Simulation summary

In2 Pd4 Zr3 in No. 164, under 6 GPa
functional: DFT (PBEsol)
volume: 17.2 Å³ per atom